Calculated properties

formula; symmetry; system; method; result; measured
Cu₂ScAlO₄; R3̄m; 1/1 superlattice; DFT-PBEsol; "C44 25.89 GPa; optical transition energy (median) 4.930 eV; Hill-averaged Poisson ratio 0.342; aggregate compressional wave velocity VP 6.976 km s⁻¹; polycrystalline transverse sound velocity 3.417 km s⁻¹; θD from the mean sound velocity 509.5 K"; -
MnRhCoGa; F4̄3m; -; DFT (LDA); "C44 134.6 GPa; highest spin magnetic moment among all atomic sites 2.942 μB; E_MCA (positive: easy axis, negative: easy plane) 0.000 meV atom⁻¹; magnetocrystalline anisotropy energy per unit volume (positive values favor an easy axis) 0.000 MJ/m³; element-resolved orbital moment for the most magnetic element 0.036 μB; Hill-averaged Poisson ratio 0.324"; -
Zr₂Ti₂IrCu; P4/mmm; 1/1 superlattice; MACE-MPA-0 (machine-learned potential); "C44 66.46 GPa; maximum zone-centre phonon frequency ω_max of the modelled cell 247.1 1/cm; Hill-averaged Poisson ratio 0.349; aggregate compressional wave velocity VP 4.893 km s⁻¹; polycrystalline transverse sound velocity 2.354 km s⁻¹; θD from the mean sound velocity 304.6 K"; -
Ca₂MgGa₇; P4̄m2; -; PET-OMat-S (machine-learned potential); "C44 15.98 GPa; maximum zone-centre phonon frequency ω_max of the modelled cell 253.3 1/cm; Hill-averaged Poisson ratio 0.317; aggregate compressional wave velocity VP 3.993 km s⁻¹; polycrystalline transverse sound velocity 2.067 km s⁻¹; θD from the mean sound velocity 249.2 K"; -
HfIrNiSi₃; R3m; -; PET-OMat-S (machine-learned potential); "C44 37.25 GPa; maximum zone-centre phonon frequency ω_max of the modelled cell 339.2 1/cm; Hill-averaged Poisson ratio 0.365; aggregate compressional wave velocity VP 5.041 km s⁻¹; polycrystalline transverse sound velocity 2.326 km s⁻¹; θD from the mean sound velocity 310.4 K"; -
Ti₄CO₂N; P4/mmm; 1/1 superlattice; SevenNet-0 (machine-learned potential); "C44 37.56 GPa; Hill-averaged Poisson ratio 0.359; aggregate compressional wave velocity VP 7.556 km s⁻¹; polycrystalline transverse sound velocity 3.542 km s⁻¹; θD from the mean sound velocity 556.4 K"; -
BaMg3Ag2; P6/mmm; -; PET-OMat-S (machine-learned potential); "C44 18.56 GPa; maximum zone-centre phonon frequency ω_max of the modelled cell 271.3 1/cm; Hill-averaged Poisson ratio 0.307; aggregate compressional wave velocity VP 3.570 km s⁻¹; polycrystalline transverse sound velocity 1.884 km s⁻¹; θD from the mean sound velocity 211.3 K"; -
NaAgCdSeS; P3m1; 1 + 1 superlattice; PET-OMAD-S (machine-learned potential); "C44 10.06 GPa; maximum zone-centre phonon frequency ω_max of the modelled cell 205.3 1/cm; Hill-averaged Poisson ratio 0.340; aggregate compressional wave velocity VP 3.200 km s⁻¹; polycrystalline transverse sound velocity 1.577 km s⁻¹; θD from the mean sound velocity 187.4 K"; -
Er2Ir3Ga; R-3m; -; MACE-MPA-0 (machine-learned potential); "C44 38.34 GPa; maximum zone-centre phonon frequency ω_max of the modelled cell 227.8 1/cm; Hill-averaged Poisson ratio 0.347; aggregate compressional wave velocity VP 3.884 km s⁻¹; polycrystalline transverse sound velocity 1.877 km s⁻¹; θD from the mean sound velocity 240.0 K"; -
MnCo3Al4; P4/mmm; -; PET-OMat-S (machine-learned potential); "C44 137.8 GPa; maximum zone-centre phonon frequency ω_max of the modelled cell 390.2 1/cm; Hill-averaged Poisson ratio 0.259; aggregate compressional wave velocity VP 6.957 km s⁻¹; polycrystalline transverse sound velocity 3.967 km s⁻¹; θD from the mean sound velocity 574.3 K"; -
WZ indium arsenide; -; -; DFT (LDA); "C44 22.67 GPa; Hill-averaged Poisson ratio 0.303; empirically predicted hardness HV 4.168 GPa; aggregate compressional wave velocity VP 4.108 km s⁻¹; polycrystalline transverse sound velocity 2.184 km s⁻¹; θD from the mean sound velocity 241.5 K"; "InAs (F-43m): Poisson's ratio 0.28 (polycrystal), Knoop hardness 380 kgf/mm² (25 g load, orientation-dependent), longitudinal speed of sound 4.2 km/s, transverse speed of sound 2.35 km/s; InAs (sphalerite, F-43m): Debye temperature 249 K (0 K)"
SrRhNiSb2; P4/nmm; -; SevenNet-l3i5 (machine-learned potential); "C44 23.84 GPa; Hill-averaged Poisson ratio 0.373; aggregate compressional wave velocity VP 3.948 km s⁻¹; polycrystalline transverse sound velocity 1.778 km s⁻¹; θD from the mean sound velocity 213.9 K"; -
ZnCd₅SeSTe₄; P3m1; 1/1 superlattice; PET-OMat-S+D3(BJ) (machine-learned potential); "C44 10.85 GPa; maximum zone-centre phonon frequency ω_max of the modelled cell 270.8 1/cm; Hill-averaged Poisson ratio 0.362; aggregate compressional wave velocity VP 3.334 km s⁻¹; polycrystalline transverse sound velocity 1.550 km s⁻¹; θD from the mean sound velocity 165.6 K"; -
InGaBiAs; P-4m2; 2 + 2 superlattice; PET-MAD-S 1.6 (machine-learned potential); "C44 33.51 GPa; Hill-averaged Poisson ratio 0.278; aggregate compressional wave velocity VP 3.502 km s⁻¹; polycrystalline transverse sound velocity 1.941 km s⁻¹; θD from the mean sound velocity 206.9 K"; -
KNaCu₂Se₂; P3̄m1; -; PET-OMAD-S (machine-learned potential); "C44 15.98 GPa; maximum zone-centre phonon frequency ω_max of the modelled cell 205.0 1/cm; Hill-averaged Poisson ratio 0.261; aggregate compressional wave velocity VP 4.020 km s⁻¹; polycrystalline transverse sound velocity 2.287 km s⁻¹; θD from the mean sound velocity 272.1 K"; -
Ni₂Au; P3̄m1; -; SevenNet-l3i5 (machine-learned potential); "C44 46.49 GPa; maximum zone-centre phonon frequency ω_max of the modelled cell 272.6 1/cm; Hill-averaged Poisson ratio 0.361; aggregate compressional wave velocity VP 4.096 km s⁻¹; polycrystalline transverse sound velocity 1.909 km s⁻¹; θD from the mean sound velocity 266.5 K"; -